Computed values

compound	symmetry	system	functional	remark	result
Sc4NCl6	Pbam, No. 55	relaxed using the r2SCAN functional, c the shortest axis and b the longest	LAK + Boltzmann transport with a constant relaxation time	the same calculation in r2SCAN missed its lab check on Hall coefficients for a constant mean free path; so anisotropic that a polycrystal's value can lie far from the mean; numerically unsure, as it hardly conducts in one direction	ordinary low-field Hall coefficient R_H for B ∥ a at 295 K (negative for electrons) -24.8 ×10⁻¹⁰ m³/C; ordinary low-field Hall coefficient R_H for B ∥ b at 295 K (negative for electrons) -24.7 ×10⁻¹⁰ m³/C; weak-field ordinary Hall constant at 295 K for a c-axis field (positive if hole-like) 97.6 ×10⁻¹⁰ m³/C; 295 K ordinary Hall coeff. (low field, avg. over directions, − for electrons, + for holes) 16.0 ×10⁻¹⁰ m³/C
D022 Al3Nb	I4/mmm, No. 139	-	PBEsol + Boltzmann transport with electron-phonon scattering	the same calculation in r2SCAN missed its lab check on Hall coefficients for a constant mean free path; the functionals disagree on the Hall coefficient's sign	ordinary low-field Hall coefficient R_H for B ∥ a at 295 K (negative for electrons) -41.8 ×10⁻¹⁰ m³/C; weak-field ordinary Hall constant at 295 K for a c-axis field (positive if hole-like) 106 ×10⁻¹⁰ m³/C; 295 K ordinary Hall coeff. (low field, avg. over directions, − for electrons, + for holes) 7.50 ×10⁻¹⁰ m³/C